Within PBEsol+D3, the Lu_{Sr} defect in orthorhombic SrSnO3 [Pnma, #62] (substituted fraction x = 1/8) (remark: doubtful: it includes the strain energy of another functional's geometry) is found to have an energy of substitution of -0.63 eV.
Within rVV10, the P_{Te} defect (site 2 of 7) in ordered TiMoSe0.5Te3.5 [P3m1, #156] (substituted fraction x = 1/21) is found to have an energy of substitution of 0.42 eV.
Within DFT (r2SCAN), In substituting for Mg in MgC2 [P42/mnm] (1 in 16) (remark: doubtful: the cell's symmetry or starting geometry may have kept it from a lower structure) is found to have an energy of substitution of 3.13 eV.
The Se_{Al} defect (site 1 of 2) in SrAl4O7 [C2/c, #15] (substituted fraction x = 1/8) was studied in hybrid DFT (HSE06), where its energy of substitution equals 9.34 eV.
Within PET-OMat-S (machine-learned potential), the Zn_{In} defect in Sc3Pd2In3 [P-62m, #189] (substituted fraction x = 1/9) is found to have an energy of substitution of 0.36 eV.
The Bi_{Si} defect in Pt3Si [C2/m, #12] (substituted fraction x = 1/8) was studied in PET-OMAD-S (machine-learned potential), where its energy of substitution equals 3.06 eV.
Au substituting for Mg (next to 4 Ag and 4 Mg) in Mg2LaAg [F-43m] (1 in 16) was studied in DFT (PBEsol), where its energy of substitution equals -0.31 eV.
The Pt_{Pd} defect (site 1 of 3) in Pd3Ni [C2/m, #12] (substituted fraction x = 1/24) was studied in N12 (remark: doubtful: it includes the strain energy of another functional's geometry), where its energy of substitution equals -0.18 eV.
Sn substituting for Mg in Mg3Zr4 [P63/m] (1 in 12) was studied in DFT (PBEsol), where its energy of substitution equals -1.22 eV.
Within DFT (PBEsol), the Fe_{Pt} defect in MgCu2-type BaPt2 (substituted fraction x = 1/16) is found to have an energy of substitution of 1.84 eV.
Within OFR2, Pd substituting for Fe in FeIr3 [P4/mmm] (1 in 8) (remark: doubtful: it includes the strain energy of another functional's geometry) is found to have an energy of substitution of 0.82 eV.
Within DFT (r2SCAN), the Zr_{Sc} defect in ScTaCr4 [F-43m, #216] (substituted fraction x = 1/4) is found to have an energy of substitution of -0.40 eV.